{"compound": "gas-phase formation of Nb(SiHCl₂)Br₄ and HBr from NbBr₅ and SiH₂Cl₂ by silylation", "method": "ωB97X-D3(BJ)", "remark": "an atom bridges the metal and another atom in the product", "entropy change of the reaction at 298 K and 1 bar [J/(mol K)]": -12.4, "ZPE contribution to the enthalpy of reaction [kJ mol⁻¹]": -5.4}
{"compound": "pristine GaP(110)", "system": "reaction As(CH3)3(g) → As(CH3)2* + CH3* (dissociative adsorption; As(CH3)2 goes to the P atom and CH3 to the Ga atom) at two bonded surface atoms (bare Ga and bare P), cell area 1.25 nm²", "method": "transition-state theory on RPBE//r²SCAN+rVV10", "remark": "r2SCAN+rVV10 missed its lab check on barriers; a higher saddle may lie on the way", "decadic logarithm of the rate of passage over the barrier (s⁻¹ per empty site) starting from gas at 1 Torr and 400 °C": -14.4, "decadic logarithm of the rate of passage over the barrier (s⁻¹ per empty site) starting from gas at 1 Torr and 550 °C": -11.4, "decadic logarithm of the rate of passage over the barrier (s⁻¹ per empty site) starting from gas at 1 Torr and 700 °C": -9.4, "log10 of the first-order rate constant in s⁻¹ for barrier crossing from the adsorbed state at 400 °C": -3.9}
{"compound": "α-cristobalite SiO₂(101) slab bearing 4.9 single silanols (≡Si-OH) per square nanometer of surface", "system": "band of the Si-O stretch of OH bonded to Si (mixed with the bend of OH bonded to Si; motion of the slab's own bonds; 8 modes per cell) at the reacting site before the step O-H* + HfI4 → O-HfI3* + HI, 1.6 nm² surface cell", "method": "HSE06-D3(BJ)", "⟨d⟩ of the stretching bonds [Å]": 1.627}
{"compound": "InGaZnO4", "space_group": "P2/m", "system": "Mg on Zn's site next to a vacancy of In, with its cations ordered, on the In site with 6 O neighbours at a mean 2.19 Å, net spin 1 μB at charge 0 and 2 μB at charge -1, in a metastable form at charge 0", "method": "HISS", "remark": "the same atoms are lower as another defect; may be a broken-symmetry spin state; the pair isn't bound at some charges; such values missed their lab check", "1D effective phonon energy ħΩ, charge 0, 0/-1 CCD [meV]": 21, "reorganisation energy λ for q = -1, starting at the q = 0 equilibrium geometry [eV]": 1.25, "Huang–Rhys factor for lattice relaxation after the charge-state change 0 → -1, evaluated in charge state -1": 41, "1D effective phonon energy ħΩ, charge -1, 0/-1 CCD [meV]": 26, "luminescence band width at 0 K for capture of an electron by the defect with charge 0 [eV]": 0.50}
{"compound": "m-hafnium oxide", "system": "complex of an indium substitutional on hafnium and a tantalum substitutional on hafnium, charge 0, atom: O with 1 Ta at 1.93 Å, 1 Hf at 2.08 Å and 1 In at 2.29 Å, 1.9 Å from the defect", "method": "r²SCAN ΔSCF", "remark": "such values missed their lab check", "oxygen 1s core-electron binding energy minus its value at the same site in the defect-free lattice [eV]": 0.05, "O 1s core-level binding energy shift relative to the average over O sites in the perfect crystal [eV]": -0.20, "initial-state contribution to the O 1s core-level shift relative to the same site in the perfect crystal [eV]": 0.25, "final-state contribution to the O 1s core-level shift relative to the same site in the perfect crystal [eV]": -0.20}
{"compound": "tetragonal Hf₀.₅Zr₀.₅O₂ in P42/nmc with Ca at 3.12% of the cation sites, compensating O vacancies at 1.56% and non-compensating O vacancies at 1.56% of the O sites", "system": "zero pressure, one Zr₁₆Hf₁₅CaO₆₂ SQS", "method": "HSE06", "remark": "not checked against measurements", "mean high-frequency relative permittivity": 4.70}
{"compound": "monoclinic zirconia", "system": "complex of a lanthanum substitutional on zirconium and an oxygen vacancy, most stable geometry for each charge state", "method": "DD-r²SCAN", "remark": "the supercell may bias an open shell's anisotropy; not checked against measurements", "minimum principal component of the elastic dipole tensor for q = 0 (positive = expansive) [eV]": 3.5, "second-largest principal component of the elastic dipole tensor for charge state 0 (positive if the defect expands the lattice) [eV]": 12.3, "elastic dipole tensor, max. principal value (q = 0, > 0 for expansion) [eV]": 16.5}
{"compound": "an As vacancy with added F near the interface of pseudomorphic In0.5Ga0.5As on InP(001)", "system": "0.8 Å into the In0.5Ga0.5As from interface 1", "method": "HISS", "remark": "one site in one model; not checked against measurements", "passivation reaction energy relative to F₂ molecules, with the Fermi level at In₀.₅Ga₀.₅As midgap (negative if exothermic) [eV]": -4.23, "ΔE_pass for HF → 1/2 H₂ passivation (exothermic < 0), E_F at midgap of In₀.₅Ga₀.₅As [eV]": -1.19}
{"compound": "wurtzite GaN", "space_group": "P63mc", "system": "Fe on Ga's site next to Zn on Ga's site, net spin 4 μB at charge 0 and 5 μB at charge -1, in a metastable form at charge 0", "method": "r²SCAN", "remark": "this method missed its lab check", "charge-state transition level (-/0) referenced to the VBM [eV]": 0.59, "charge-state transition level (-/0) under the CBM [eV]": 1.77}
{"compound": "reaction Ru(hfac)2(CO)2* → Ru(CF3C(O)CC(CF3)O)(hfac)(CO)2* + H* on Ru(0001) precovered with 3.8 NH per nm²", "system": "1.59 nm² cell, hfac: hexafluoroacetylacetonate", "method": "harmonic transition-state theory on optB88-vdW//rev-vdW-DF2", "remark": "the same calculation in rev-vdW-DF2 missed its lab check on clean surfaces' barriers; may be too fast, as any rise to the separated fragments isn't counted", "log10 of the forward rate coefficient in s⁻¹ at 200 °C": 4.3, "log10 of the forward rate coefficient in s⁻¹ at 300 °C": 5.8, "log10 of the forward rate coefficient in s⁻¹ at 400 °C": 6.8}
{"compound": "Si(100)-2×1 fully covered by F-Si-Si-F dimers", "system": "one impact of a neutral 75 eV Ar atom, impinging along the normal 0.1 Å from the top atom (F), path 0.11 Å from F raised 1.5 Å above the top and 0.60 Å from Si at the top, 0 K substrate, depth positive below the host's top atom, negative above", "method": "r²SCAN molecular dynamics", "remark": "one trajectory, not a mean", "E_kin of the slab at 451.6 fs [eV]": 12.49, "E_kin of the slab at 577.6 fs [eV]": 11.27}
{"compound": "free-standing (101) slab of tetragonal (P42/nmc) ZrO₂ with 6 cation layers", "system": "hkl for a 3.6 × 3.6 × 5.2 Å cell, adsorbate-free, 2 Zr → Sm substitution + 1 O vacancy per 45 Å² cell, Sm in cation layer 2 (surface = 1)", "method": "r²SCAN+rVV10", "remark": "not checked against measurements", "average ECN of Sm": 7.7, "avg. bond length (Sm) [Å]": 2.369, "mean Bader charge q_B of samarium [e]": 2.16, "nearest-neighbor Sm–Sm distance [Å]": 3.61, "closest Sm-to-O-vacancy distance [Å]": 4.03, "average change in the vectors between bonded atoms far from any dopant [Å]": 0.05}